First-principles data

RbGd₃O₄F₂ (space group P3̄)
functional: r2SCAN+rVV10
volume: 15.9 Å³/atom

Cs3NiO4 (space group P21/m)
functional: r2SCAN
density: 4.69 g/cm³
energy above competing phases: 57 meV/atom
cohesive energy: 3.44 eV/atom